Simulation summary

clean Ru(0001) surface, reaction [C6H17N2Si]* + RuCp2 → C5H5* + [C6H17N2Si]Ru(C5H5)* (RuCp2 = bis(cyclopentadienyl)ruthenium) at a full inhibitor layer of bis(dimethylamino)dimethylsilane (bound by SiMe2(NMe2)2 → SiC6H17N2* + ½ H2; 1.9 per nm²), less one molecule per cell,, 1.57 nm² cell by rev-vdW-DF2//r2SCAN+rVV10 (remark: not checked against measurements) → adsorbed-product state energy with respect to the isolated reactants 0.23 eV
As-doped Pt(111) (one substitutional As in the topmost layer) by RPBE on rescaled rev-vdW-DF2 geometries (remark: the same calculation in rev-vdW-DF2 missed its lab check on pure metals) → ΔE for host + AsH$_3$(g) → host with As in place of one Pt + 3/2 H$_2$(g) + Pt(s) -1.14 eV, segregation energy ΔE$_{seg}$ referenced to a like site 4.6 Å beneath the surface (negative values favour this site) -0.69 eV